DFT results

[ωB97M-V/SMD//B3LYP-D4 with no outer waters] aqueous [Ti(C5H7O2)(OH)(H2O)3]²⁺, octahedral, singlet, ligand bound by 2 carbonyl O; ligand, in any protonation state: acetylacetonate: lowest Wiberg bond order from Ti to the ligand's carbonyl O = 0.69, highest Wiberg bond order from Ti to the ligand's carbonyl O = 0.70, Ti–OH Wiberg bond index = 1.26, lowest Ti–H2O bond order (Wiberg) = 0.35, highest Wiberg bond index (WBI) between Ti and a coordinated water molecule = 0.38